DFT results

With RPBE ΔSCF on r²SCAN+rVV10 geometries, we obtain for an N atom (in C11H24HfN3, which has no bond to the surface; bonded to H, 2 C and Hf; donating 2 H bonds to O) of reacted HfCp(NMe2)3 (turned into C11H24HfN3 (with H from the slab, with no bond to the surface)) on TiN(111) with a mixed O/OH termination (O:OH = 2:1) filling all sites of the next N layer (coverage 0.62 × 10¹⁴ cm⁻²) (remark: its lab check passed, but had no case like this; an idealized termination; other products may be lower; the hole is probably overscreened in this small cell; a charge-transfer final state, so the main line may lie higher) a N 1s core-level binding energy relative to EF (calibrated against one experimental peak) of 401.49 eV and a binding energy offset of the nitrogen 1s photoemission peak from the substrate's own peak of 4.28 eV. With r²SCAN ΔSCF on r²SCAN+rVV10 geometries, we obtain for a surface N atom (bonded to 3 Al, and to Si of the adsorbate; 0.1 Å above the adsorbate-free surface's top heavy atom) beside reacted SiH3(NMe2) (split into C2H8NSi (on Al and N) and H (on Al)) on bare AlN (101̄0) substrate (coverage 1.08 × 10¹⁴ cm⁻²) (remark: its lab check passed, but had no case like this; other products may be lower) an EB(N 1s) (adsorbate-free surface E_vac = 0, calibrated to one experimental line) of 402.09 eV, a binding energy offset of the nitrogen 1s photoemission peak from the substrate's own peak of 0.98 eV, an initial-state part of BE(N 1s) − BE(substrate N 1s) of 0.70 eV and a final-state component of the N 1s CLS (referenced to the substrate line) of 0.28 eV. With HSE06 ΔSCF on r²SCAN+rVV10 geometries, we obtain for an N atom (in C6H16HfN2O; bonded to 2 C and Hf; N-C 1.44 to 1.45 Å, N-Hf 2.16 Å) of the adsorbed product of the step O-Hf(NEtMe)3* + O → O-HfO(NEtMe)2* + NEtMe (earlier: Hf(NEtMe)4 binds at O-H and loses NEtMe as HNEtMe) on (101)-oriented α-cristobalite SiO₂ with a single-silanol surface concentration of 4.9 × 10¹⁴ cm⁻² (coverage 0.61 × 10¹⁴ cm⁻²) (remark: its lab check passed, but had no case like this; the product may have lower forms; less sure, as electrons probably drifted into a level that the hole pulls down; about the mean of a spin-split line) an EB(N 1s) (adsorbate-free surface E_vac = 0, calibrated to one experimental line) of 403.68 eV. With HSE06 ΔSCF on r²SCAN+rVV10 geometries, we obtain for a surface N atom (bonded to 2 Si, and to Zr of the adsorbate; 0.2 Å below the adsorbate-free surface's top heavy atom; one of 3 alike) beside intact adsorbed Zr(NMe2)4 on bare (0001)-oriented β-Si₃N₄ surface (coverage 0.67 × 10¹⁴ cm⁻²) (remark: its lab check passed, but had no case like this; the surface is metastable, as it has a lower form; partly dissociated, with a bond stretched by over 18%) an EB(N 1s) (adsorbate-free surface E_vac = 0, calibrated to one experimental line) of 401.98 eV and a binding energy offset of the nitrogen 1s photoemission peak from the substrate's own peak of -0.68 eV. With PBEsol ΔSCF on r²SCAN+rVV10 geometries, we obtain for an N atom (bonded to 2 H and N, and to Hf of the surface) of intact adsorbed N2H4 on hydroxylated monoclinic HfO2(001), with 7.6 bridging OH per nm² (coverage 0.95 per nm²) (remark: its lab check passed, but had no case like this) an EB(N 1s) (adsorbate-free surface E_vac = 0, calibrated to one experimental line) of 406.24 eV. With r²SCAN ΔSCF on r²SCAN+rVV10 geometries, we obtain for an N atom (in H3N2; bonded to 2 H and N, and to Cu of the surface) of the adsorbed product of the step N2H4 → NHNH2* + H* (N2H4 dissociates at a bond to H) on bare Cu(110) (coverage 0.93 per nm²) (remark: the product may have lower forms) a N 1s core-level binding energy relative to EF (calibrated against one experimental peak) of 400.31 eV. With r²SCAN ΔSCF on r²SCAN+rVV10 geometries, we obtain for an N atom (bonded to 2 C and Si; N-C 1.46 to 1.47 Å, N-Si 1.72 Å) of intact adsorbed SiH2(NEt2)2 on ruthenium (0001) bearing a complete H adlayer in the fcc positions (coverage 0.63 × 10¹⁴ cm⁻²) (remark: its lab check passed, but had no case like this; at best metastable, as a reacted form is lower) a N 1s core-level binding energy relative to EF (calibrated against one experimental peak) of 398.02 eV.